Calculated properties

- La2YNi2B2N3 (I4/mmm): DFT-r2SCAN interband ε2 (3 eV) 8.0, interband ε2 (5 eV) 5.5
- Ba7Ta2Nb4O21 (R-3m): DFT-HSE06 computed gap of one spin 4.25 eV
- YMgPd2As2 (P63/mmc): DFT-r2SCAN elastic constant (C11) 193 GPa, elastic constant (C12) 130 GPa, elastic constant (C13) 57.8 GPa, elastic constant (C33) 116 GPa, elastic constant (C44) 25.0 GPa
- Li2PuCl6 (P42/mnm): r2SCAN+U site moments (Pu) 3.86 μB
- Hf3Nb3Ru10B4 (Amm2): DFT-r2SCAN nearest neighbours (Ru–B) 2.20 Å, nearest neighbours (Nb–Ru) 2.64 Å, nearest neighbours (Nb–B) 2.68 Å, nearest neighbours (Hf–B) 2.70 Å
- MgAlBO4 (Pnma): DFT-r2SCAN hole mass (along c) 1.8 m_e, hole mass (along b) 3.1 m_e, hole mass (along a) 20 m_e
- Sc3Hf4N8 (C2/m): DFT-r2SCAN elastic constant (C46) -1.4 GPa
- In2USnBr8 (P-1): r2SCAN+U magnetisation 0.050 T
- Tl2CaUTe4 (P2/m): r2SCAN+rVV10 energy of formation -0.99 eV per atom
- SrNbO3 (Cmcm): DFT-r2SCAN nearest neighbours (Nb–O) 1.98 Å, nearest neighbours (Sr–O) 2.43 Å
- BaPt2S3 (P41212): DFT-r2SCAN distance to the next valence band 0.04 eV
- Tl2ZnGeSe4 (I-42m): r2SCAN+rVV10 hole mass (in the ab plane) 0.42 m_e, hole mass (along c) 5.3 m_e
- NiPtCl6 (P-31c): r2SCAN+U+rVV10 mean Bader charge (Ni) 1.16 e, mean Bader charge (Pt) 1.07 e, mean Bader charge (Cl) -0.37 e
- Cs2AuI4 (P4/mmm): r2SCAN+rVV10 hole mass (in the ab plane) 1.0 m_e, hole mass (along c) 20 m_e
- Cs2UNb3O12 (R-3m): DFT-r2SCAN net moment 0.03 μB per atom
- CoGeO3 (cobalt metagermanate) (R-3): r2SCAN+U shifted to the HSE06 gap refractive index at 589 nm (across c) 2.02, refractive index at 589 nm (along c) 2.00
- Ce2AcUO8 (Pmmm): r2SCAN+U hole mass (along b) 11 m_e, hole mass (along a) 20 m_e
- LiSbS2 (C2/c): GW (G₀W₀@r2SCAN) computed least direct gap 1.30 eV, quasiparticle weight at valence top 0.76, quasiparticle weight at conduction bottom 0.78, computed band gap with spin-orbit coupling 1.19 eV, computed least direct gap with spin-orbit coupling 1.19 eV
- Hf2V2Ru (I4/mmm): DFT-r2SCAN net moment 0.00 μB per atom
- Sc3Pt4Al7 (C2/m): DFT-r2SCAN elastic constant (C11) 196 GPa, elastic constant (C12) 103 GPa, elastic constant (C13) 82.6 GPa, elastic constant (C22) 216 GPa, elastic constant (C23) 112 GPa, elastic constant (C33) 182 GPa
- TaV2Sn (P4/mmm): DFT-r2SCAN electrons per atom (filled shells, Sn 5p) 3.1, band centre from the Fermi level (filled shells, Sn 5p) -3.81 eV
- Rb2CuCl2F2 (Immm): r2SCAN shifted to the HSE06 gap onset of direct absorption at 1 per μm 3.69 eV, computed onset above band gap 0.11 eV, onset of direct absorption at 10 per μm 4.51 eV, direct absorption at 589 nm 0.00 per μm, efficiency of an ideal solar cell 0.5 μm thick by direct absorption 0.5 %
- La6CuAu5 (Immm): DFT-r2SCAN width of hyperbolic range 0.00 eV, mean interband ε2 from 800 to 2500 nm 22
- KCaF3 (Pnma): DFT-r2SCAN hole mass (along b) 17 m_e, hole mass (along c) 17 m_e, hole mass (along a) 18 m_e
- LiSr2RhO6 (Fm-3m): DFT-HSE06 computed gap of one spin 4.87 eV
- NaBiTeS (R3m): r2SCAN shifted to the HSE06 gap + SOC refractive index at 589 nm (across c) 4.02, refractive index at 589 nm (along c) 3.91
- CaCoGa (P4/nmm): DFT-r2SCAN plasma frequency 2.84 eV, rms Fermi velocity 3.61 ×10⁵ m/s, resistivity times mean free path 23.3 ×10⁻¹⁶ Ω m², lowest plasma frequency 1.23 eV, highest plasma frequency 3.36 eV, resistivity times mean free path along best axis 16.7 ×10⁻¹⁶ Ω m²
- La2NiAl7 (I41md): DFT-r2SCAN interband ε2 (3 eV) 18, interband ε2 (5 eV) 7.1
- Ca2MgMn2O8·2H2O (P-1): r2SCAN+U volume 10.3 Å³ per atom
- C7H4EuO5P (Pna21), 151Eu Mössbauer spectrum: r2SCAN+rVV10 isomer shift against EuF3 (Eu) 1.1 mm/s
- Sr6IrPd (C2/m): r2SCAN+rVV10 interband ε2 (3 eV) 5.0, interband ε2 (5 eV) 2.1
- Ca3Ag4Zn2 (C2/m): DFT-r2SCAN states at the Fermi level 0.48 per eV per atom